## B2 NiAl, Cd-for-Ni substitution
r2SCAN meta-GGA results
remark: not checked against measurements
isotropic elastic dipole (positive for lattice expansion): 12.7 eV

## Cl-atom loss on electron ionization of gaseous NbF2Cl3 (products: NbF2Cl2⁺ + Cl + 2 e⁻)
ωB97M-V//ωB97X-D3(BJ) results
remark: not checked against measurements
0 K thermochemical threshold energy: 11.26 eV

## bare W(110), ordered monolayer of the carboxylic acid C3H6O2 (R-COOH → RCOO* + ½ H2, R = ethyl), 4.04 molecules per nm², 2 per cell
BEEF-vdW on rev-vdW-DF2 geometries results
remark: this kind of calculation missed its lab check; such changes were mostly too negative
WF shift vs. uncoated substrate: -1.81 eV

## NH2/NH-terminated β-Si3N4(0001) (6.0 NH2 nm⁻², 6.0 NH nm⁻²), gain peak (mostly the symmetric N-H stretch of weakly hydrogen-bonded NH2 bonded to Si) in the infrared difference spectrum (after less before, reacting groups only, field normal to the surface, 20 cm-1 line width) of the step N-H* + SiMe3Cl → N-SiMe3* + HCl, supercell cross-section 1.5 nm²
r²SCAN+rVV10 results
remark: not checked against measurements; the product may have lower forms
IR intensity increase ΔI per cell, as one line of the same peak height: 1.3 km/mol

## an isolated pair of neutral Cu and Hf atoms, lowest electronic state found, spin-unrestricted
scalar-relativistic r²SCAN results
net number of unpaired electrons at 0.35 Å: 3
net number of unpaired electrons at 0.4 Å: 3
net number of unpaired electrons at 0.45 Å: 3
net number of unpaired electrons at 0.5 Å: 3
net number of unpaired electrons at 0.6 Å: 5
net number of unpaired electrons at 0.7 Å: 5

## 3-hexyne adsorbed on α-cristobalite SiO2(101) with 2.4 OSiMe3 and 2.4 OH per nm², undissociated, 0.61 molecules/nm²
ωB97M-V//r²SCAN+rVV10 results
remark: not checked against measurements; distant slab atoms move, so it may depend on the cell's size; one of several forms of this termination; at best metastable, as a reacted form is lower in r2SCAN+rVV10
adsorption energy, defined as E(adsorbate/surface) − E(surface) − E(free adsorbate): -0.83 eV

## splitting of IrH(CO)* into co-products IrH* and CO* on the (111) face of iridium
rev-vdW-DF2 results
remark: this method puts whole depositions too far uphill
energy of reaction with all species adsorbed separately: 0.19 eV

## interstitial H near the interface of pseudomorphic Al0.5Ga0.5N on GaN(0001), 2.4 Å into the Al0.5Ga0.5N from interface 1, the Ga face, (0001), of GaN against Al0.5Ga0.5N, bonded to 1 N at charge +1, bonded to 2 Al + 1 Ga at charge -1
HSE06 hybrid DFT results
remark: one site in one model; its depth differs with its charge; this method missed its lab check; includes rebonding
mass-weighted atomic displacement on charge capture or emission, ΔQ (+1/-1): 8.5 amu^½ Å

## tetragonal Zr5Te4 (I4/m), geometry optimized at the r²SCAN level
LAK results
Sharvin conductance per unit area through the (001) plane: 0.291 ×10¹⁵ S/m²
Sharvin conductance per unit area through the (100) plane: 0.303 ×10¹⁵ S/m²
Sharvin conductance per unit area through the (110) plane: 0.300 ×10¹⁵ S/m²
Sharvin conductance per unit area through the (101) plane: 0.290 ×10¹⁵ S/m²
Sharvin conductance per unit area through the (111) plane: 0.290 ×10¹⁵ S/m²

## V_O near the a-HfO2/a-InGa3Zn2O8 interface, 0.7 Å into the amorphous InGa3Zn2O8 from interface 1, total charge +1, reaction: H in the O vacancy → the vacancy + H on a nearby anion
r2SCAN meta-GGA results
remark: one path at one site in one model; not checked against measurements
forward activation energy: 0.81 eV
energy of the transition state relative to the final state: 1.09 eV
total-energy change from initial to final state: -0.29 eV

## HfO2(-111) (monoclinic, clean surface), C atom (bonded to 2 H, C and Zn) of intact adsorbed ZnEt2, areal coverage of 0.76 per square nanometer
r²SCAN ΔSCF on r²SCAN+rVV10 geometries results
remark: its lab check passed, but had no case like this
C 1s binding energy (referenced to the vacuum level of the adsorbate-free surface, calibrated to one measured line): 288.85 eV

## unpassivated, adsorbate-free Si(001) surface, 2×1, reaction SiH3CH3(g) → SiH2CH3* + H* (dissociative adsorption; SiH2CH3 goes to the Ge atom and H to the Si atom) at the two atoms of one dimer (bare Si and bare Ge), periodic surface cell, 2.36 nm²
r²SCAN+rVV10 results
remark: not checked against measurements
reactant adsorption energy (negative if bound): -0.66 eV
E(product) − E(separated reactants): -2.05 eV

## elementary step CCC(ads) → C2(ads) + C(ads) on tetragonal MoSi2(112) with Si termination
harmonic transition-state theory on rev-vdW-DF2 results
remark: this method missed its lab check on barriers; the surface itself rearranges
log10 of the forward rate constant in s⁻¹ at 200 °C: -5.2
log10 of the forward rate constant in s⁻¹ at 300 °C: -2.0
log10 of the forward rate constant in s⁻¹ at 400 °C: 0.2
log10 of the backward rate constant in site⁻¹ s⁻¹ at 300 °C and unit coverages: 7.5

## calcium-doped wurtzite ZnO (41.7% of cation sites), zero pressure, one Zn28Ca20O48 SQS
HSE06 hybrid DFT results
remark: the same calculation in r2SCAN+rVV10 missed its lab check
ion-clamped dielectric constant perpendicular to c: 3.39
high-frequency dielectric constant parallel to the c axis: 3.39

## bare ruthenium(0001), reaction Ru(tmm)(CO)3 → C7H5O3Ru* + H* (by C-H scission; Ru(tmm)(CO)3 = tricarbonyl(trimethylenemethane)ruthenium) at a full inhibitor layer of 1-hexyne (bound by BuCCH → C6H9* + ½ H2; 6.3 per nm²), surface cell area 1.57 nm², p = 10 Pa
transition-state theory on optB88-vdW//r²SCAN+rVV10 results
remark: not checked against measurements; a structure isn't fully relaxed; from a constrained structure, not a true saddle; the final products' energy is unknown; with estimated vibrations
log10 of the net rate per site in s⁻¹ at 150 °C, ignoring competing reactions: -88.4
log10 of the net rate per site in s⁻¹ at 250 °C, ignoring competing reactions: -71.8
log10 of the net rate per site in s⁻¹ at 350 °C, ignoring competing reactions: -60.4

## amorphous In-Ga-Zn oxide (In:Ga:Zn = 1:2:1), Ga atom (bonded to 5 O; 3.79 Å from the defect) at an O vacancy (charge 0; the missing O was bonded to 3 Ga; nearest metals Ga at 1.6 Å, Ga at 1.6 Å, Ga at 2.4 Å, Ga at 3.2 Å and Zn at 3.4 Å)
HSE06 on r²SCAN geometries results
remark: such values missed their lab check; a learned potential made the glass
C_Q (e²qQ/h) of ⁷¹Ga: 10.2 MHz